Task: estimate the DFT (r2SCAN) result for Sc2Fe (#139).
Answer: density of states at the Fermi energy 0.28 per eV per atom

Q: What does DFT (r2SCAN) give for MgCu4Zn2 (I4/mmm)?
A: The density of states at the Fermi energy is 0.31 per eV per atom.

Task: estimate the DFT (r2SCAN) result for La2FePtSi4 (Amm2).
Answer: density of states at the Fermi energy 0.62 per eV per atom

Task: estimate the DFT (r2SCAN) result for Sc2Ru2Al (#71).
Answer: density of states at the Fermi energy 0.63 per eV per atom

Task: estimate the DFT (r2SCAN) result for TiNbGaN (#187).
Answer: density of states at the Fermi energy 0.57 per eV per atom

Q: What does DFT (r2SCAN) give for ScPd4Sn (#12)?
A: The density of states at the Fermi energy is 0.44 per eV per atom.

Task: estimate the DFT (r2SCAN) result for ordered Ta0.2Nb0.8C (#71).
Answer: density of states at the Fermi energy 0.35 per eV per atom

Q: What does DFT (r2SCAN) give for FeRu3Al4 (I4/mmm)?
A: The density of states at the Fermi energy is 0.30 per eV per atom.